Computed values

DFT (r2SCAN) predicts that rhombohedral Li₂DyIO₆ (R-3) has an electron DOS effective mass of 2.1 m_e, an effective density of states at the conduction band edge at 300 K of 7.8e+19 cm^-3, an energy separation to the next conduction band of 3.37 eV, a hole effective mass m_p* of 4.7 m_e, a density of states effective mass of holes of 13 m_e and an effective density of states in the valence band at 300 K of 1.2e+21 cm^-3.
DFT (r2SCAN) predicts that Sr3B2N4 (P212121) has an electron DOS effective mass of 0.47 m_e, an effective density of states at the conduction band edge at 300 K of 8e+18 cm^-3, an energy separation to the next conduction band of 0.37 eV, a hole effective mass m_p* of 8.5 m_e, a density of states effective mass of holes of 13 m_e and an effective density of states in the valence band at 300 K of 1.2e+21 cm^-3.
DFT (r2SCAN) gives TlInO2 (R-3m) an electron DOS effective mass of 0.60 m_e, an effective density of states at the conduction band edge at 300 K of 1.2e+19 cm^-3, an energy separation to the next conduction band of 4.91 eV, a hole effective mass m_p* of 0.69 m_e, a density of states effective mass of holes of 3.0 m_e and an effective density of states in the valence band at 300 K of 1.3e+20 cm^-3.
r²SCAN+U gives Li2CoO3 (C2/m) an electron DOS effective mass of 7.2 m_e, an effective density of states at the conduction band edge at 300 K of 4.8e+20 cm^-3, a gap to the next-higher conduction band in the same spin channel of 0.15 eV, a hole effective mass m_p* of 3.4 m_e, a density of states effective mass of holes of 3.6 m_e and an effective density of states in the valence band at 300 K of 1.7e+20 cm^-3.
r²SCAN+rVV10 gives tetragonal InSn₂I₅ (I4/mcm) an electron DOS effective mass of 0.88 m_e, an effective density of states at the conduction band edge at 300 K of 2.1e+19 cm^-3, an energy separation to the next conduction band of 0.61 eV, a hole effective mass m_p* of 0.72 m_e, a density of states effective mass of holes of 2.3 m_e and an effective density of states in the valence band at 300 K of 8.8e+19 cm^-3.
r²SCAN+U+rVV10 predicts that rhombohedral CsTl₂VCl₆ (R-3) has an electron DOS effective mass of 4.1 m_e, an effective density of states at the conduction band edge at 300 K of 2.1e+20 cm^-3, a gap to the next-higher conduction band in the same spin channel of 1.54 eV, a separation between E_c↑ and E_c↓ of 1.23 eV, a hole effective mass m_p* of 5.9 m_e and a density of states effective mass of holes of 7.5 m_e.
DFT (r2SCAN) predicts that tetragonal Ce₄PuS₁₀ (I4/m) has an electron DOS effective mass of 23 m_e, an effective density of states at the conduction band edge at 300 K of 2.7e+21 cm^-3, a gap to the next-higher conduction band in the same spin channel of 0.00 eV, a hole effective mass m_p* of 1.1 m_e, a density of states effective mass of holes of 4.0 m_e and an effective density of states in the valence band at 300 K of 2e+20 cm^-3.
DFT (r2SCAN) gives RaNb2O6 (P21/c) an electron DOS effective mass of 2.8 m_e, an effective density of states at the conduction band edge at 300 K of 1.1e+20 cm^-3, an energy separation to the next conduction band of 0.03 eV, a hole effective mass m_p* of 2.4 m_e, a density of states effective mass of holes of 4.3 m_e and an effective density of states in the valence band at 300 K of 2.2e+20 cm^-3.
r²SCAN+rVV10 gives triclinic C₃₂H₂₂Cd₂N₆O₁₄ (P-1) an electron DOS effective mass of 15 m_e, an effective density of states at the conduction band edge at 300 K of 1.5e+21 cm^-3, an energy separation to the next conduction band of 0.10 eV, a hole effective mass m_p* of 15 m_e, an in-plane hole effective mass of 9.9 m_e and a density of states effective mass of holes of 15 m_e.
r²SCAN+rVV10 predicts that monoclinic MnSbTe₂I (C2/m) has an electron DOS effective mass of 0.65 m_e, an effective density of states at the conduction band edge at 300 K of 1.3e+19 cm^-3, a gap to the next-higher conduction band in the same spin channel of 0.01 eV, a hole effective mass m_p* of 1.2 m_e, a density of states effective mass of holes of 3.6 m_e and an effective density of states in the valence band at 300 K of 1.7e+20 cm^-3.
r²SCAN+rVV10 predicts that triclinic C₉H₂₄Cl₂N₂O (P-1) has an electron DOS effective mass of 1.6 m_e, an effective density of states at the conduction band edge at 300 K of 5e+19 cm^-3, an energy separation to the next conduction band of 0.47 eV, a hole effective mass m_p* of 15 m_e, a density of states effective mass of holes of 14 m_e and an effective density of states in the valence band at 300 K of 1.3e+21 cm^-3.
r²SCAN+rVV10 predicts that monoclinic BaSn₂Te₃ (C2/c) has an electron DOS effective mass of 1.4 m_e, an effective density of states at the conduction band edge at 300 K of 4e+19 cm^-3, an energy separation to the next conduction band of 0.11 eV, a hole effective mass m_p* of 0.37 m_e, a density of states effective mass of holes of 0.53 m_e and an effective density of states in the valence band at 300 K of 9.8e+18 cm^-3.